Simulation summary

Q: What does r2SCAN meta-GGA give for olivine-type lithium magnesium orthophosphate (101)?
A: The surface energy is 0.9 J/m2.

Task: estimate the r2SCAN meta-GGA result for In<sub>7</sub>Ge<sub>3</sub> (space group C2/m).
Answer: density 6.46 g/cm³, cohesive energy 2.82 eV/atom and states at Fermi level 0.32 per eV per atom

Q: What does HSE06 hybrid DFT give for ordered Mg<sub>0.5</sub>Zn<sub>0.5</sub>Te (space group P-4m2)?
A: The volume is 31 Å³/atom.

Q: What does HSE06 hybrid DFT give for RbLiC2 (space group P4/nmm)?
A: The calculated band gap is 5.3 eV.

Q: What does r2SCAN meta-GGA give for the (310) surface of V8WGe (space group I41/a)?
A: The surface energy is 2.7 J/m2.

Q: What does r2SCAN meta-GGA give for Sc<sub>3</sub>AlC<sub>2</sub>OF<sub>2</sub> (space group P6<sub>3</sub>mc)?
A: The volume is 12 Å³/atom.

Task: estimate the r2SCAN+U result for ZrTiVO<sub>6</sub> (space group Pmn2<sub>1</sub>).
Answer: calculated band gap 1.0 eV

Task: estimate the r2SCAN+rVV10 result for Na<sub>4</sub>Nd<sub>3</sub>Bi<sub>3</sub>O<sub>10</sub> (space group P-1) (spin-restricted).
Answer: formation energy -2.2 eV/atom